Q: What does DFT (r2SCAN) give for CaRhPdP2 (I-4m2)?
A: The reflectance (450 nm) is 43 %, the reflectance (550 nm) is 42 %, the reflectance (633 nm) is 51 % and the reflectance (650 nm) is 52 %.

Task: estimate the DFT (r2SCAN) result for Ir2CuSn4 (R-3m).
Answer: reflectance (450 nm) 51 %, reflectance (550 nm) 53 %, reflectance (633 nm) 53 % and reflectance (650 nm) 53 %

Task: estimate the DFT (r2SCAN) result for Sc3Au2Ga3 (Cmcm).
Answer: reflectance (450 nm) 45 %, reflectance (550 nm) 45 %, reflectance (633 nm) 51 % and reflectance (650 nm) 52 %

Q: What does DFT (r2SCAN) give for NbInSb (Fddd)?
A: The reflectance (450 nm) is 53 %, the reflectance (550 nm) is 51 %, the reflectance (633 nm) is 53 % and the reflectance (650 nm) is 52 %.

Task: estimate the DFT (r2SCAN) result for HfTi2Rh5 (Pbam).
Answer: reflectance (450 nm) 59 %, reflectance (550 nm) 56 %, reflectance (633 nm) 58 % and reflectance (650 nm) 58 %

Task: estimate the DFT (r2SCAN) result for NbZn3Al3 (R-3m).
Answer: reflectance (450 nm) 45 %, reflectance (550 nm) 41 %, reflectance (633 nm) 40 % and reflectance (650 nm) 39 %

Task: estimate the DFT (r2SCAN) result for Ta3Al3C (Fd-3m).
Answer: reflectance (450 nm) 48 %, reflectance (550 nm) 50 %, reflectance (633 nm) 53 % and reflectance (650 nm) 53 %

Task: estimate the DFT (r2SCAN) result for V4Mo5Cr (P4/mmm).
Answer: reflectance (450 nm) 57 %, reflectance (550 nm) 60 %, reflectance (633 nm) 61 % and reflectance (650 nm) 62 %

Q: What does DFT (r2SCAN) give for Ba3Sn2Ge4 (C2/m)?
A: The reflectance (450 nm) is 50 %, the reflectance (550 nm) is 47 %, the reflectance (633 nm) is 47 % and the reflectance (650 nm) is 47 %.

Q: What does DFT (r2SCAN) give for NbCuIn (I4mm)?
A: The reflectance (450 nm) is 50 %, the reflectance (550 nm) is 47 %, the reflectance (633 nm) is 48 % and the reflectance (650 nm) is 48 %.

Task: estimate the DFT (r2SCAN) result for HfFe2Si2 (I4/mmm).
Answer: reflectance (450 nm) 47 %, reflectance (550 nm) 57 %, reflectance (633 nm) 56 % and reflectance (650 nm) 55 %

Q: What does DFT (r2SCAN) give for Y2ScS3 (P-3m1)?
A: The reflectance (450 nm) is 35 %, the reflectance (550 nm) is 75 %, the reflectance (633 nm) is 84 % and the reflectance (650 nm) is 85 %.